Measurements on FeS2 (Pa-3) find an electronic permittivity of 19.8 (298 K). Measurements on FeS2 (pyrite type, Pa-3) find a refractive index of 2.5 (at 496 nm). At the r2SCAN shifted to the HSE06 gap level, marcasite iron disulfide shows a static refractive index n(0) of 3.42, a high-frequency dielectric constant of 11.7, a n at 589 nm of 3.77, a long-wavelength Δn of 0.282, a birefringence at 589 nm of 0.358 and an E_onset (direct absorption, α = 1/μm) of 2.91 eV.

At the r2SCAN shifted to the HSE06 gap level, Ba2YF7 [P21/c] shows a static refractive index n(0) of 1.52, a high-frequency dielectric constant of 2.32, a n at 589 nm of 1.53, a long-wavelength Δn of 0.005, a birefringence at 589 nm of 0.005 and a νd of 95.

At the r2SCAN+rVV10 shifted to the HSE06 gap level, K3NbTe4 [I-43m] shows a static refractive index n(0) of 2.54, a high-frequency dielectric constant of 6.43, a n at 589 nm of 3.04, an E_onset (direct absorption, α = 1/μm) of 1.58 eV, a calculated onset energy in excess of the band gap Eg of 0.01 eV and an E_onset (direct absorption, α = 10/μm) of 2.03 eV.

At the r2SCAN+U shifted to the HSE06 gap level, CaMn2(P2O7)2 [P1] shows a static refractive index n(0) of 1.75, a high-frequency dielectric constant of 3.05, a n at 589 nm of 1.79, a long-wavelength Δn of 0.180, a birefringence at 589 nm of 0.229 and a νd of 18.

According to r2SCAN shifted to the HSE06 gap, K3MgPu2O9 [P-3m1] has a static refractive index n(0) of 2.20, a high-frequency dielectric constant of 4.86, a n at 589 nm of 2.37, a long-wavelength Δn of 0.051, a birefringence at 589 nm of 0.073 and an E_onset (direct absorption, α = 1/μm) of 2.48 eV.

According to r2SCAN shifted to the HSE06 gap with spin–orbit coupling, Y2ZnTe4 [Pnma] has a static refractive index n(0) of 2.80, a high-frequency dielectric constant of 7.83, a n at 589 nm of 3.34, a long-wavelength Δn of 0.009, a birefringence at 589 nm of 0.070 and an E_onset (direct absorption, α = 1/μm) of 2.07 eV.

At the r2SCAN+U+rVV10 shifted to the HSE06 gap level, NaCdVCl6 [P-31c] shows a static refractive index n(0) of 1.81, a high-frequency dielectric constant of 3.29, a n at 589 nm of 1.86, a long-wavelength Δn of 0.038, a birefringence at 589 nm of 0.043 and a νd of 24.

At the r2SCAN shifted to the HSE06 gap level, Rb4PmAc3O8 [R-3m] shows a static refractive index n(0) of 1.85, a high-frequency dielectric constant of 3.41, a n at 589 nm of 1.88, a long-wavelength Δn of 0.069, a birefringence at 589 nm of 0.077 and a νd of 35.

According to r2SCAN+rVV10 shifted to the HSE06 gap, C4H6O4Zn [P21/c] has a static refractive index n(0) of 1.55, a high-frequency dielectric constant of 2.42, a n at 589 nm of 1.57, a long-wavelength Δn of 0.103, a birefringence at 589 nm of 0.109 and a νd of 61.

According to r2SCAN+rVV10 shifted to the HSE06 gap, AgInSnSe3 [Cmcm] has a static refractive index n(0) of 3.48, a high-frequency dielectric constant of 12.1, a n at 589 nm of 4.78, a long-wavelength Δn of 0.196, a birefringence at 589 nm of 0.190 and an E_onset (direct absorption, α = 1/μm) of 1.61 eV.

At the r2SCAN+rVV10 shifted to the HSE06 gap level, C8H16N4O5 [P21] shows a static refractive index n(0) of 1.64, a high-frequency dielectric constant of 2.71, a n at 589 nm of 1.67, a long-wavelength Δn of 0.109, a birefringence at 589 nm of 0.114 and a νd of 45.

According to r2SCAN+rVV10 shifted to the HSE06 gap, K2HgSnSe4 [I-42m] has a static refractive index n(0) of 2.49, a high-frequency dielectric constant of 6.22, a n at 589 nm of 2.76, a long-wavelength Δn of 0.291, a birefringence at 589 nm of 0.349 and an E_onset (direct absorption, α = 1/μm) of 2.51 eV.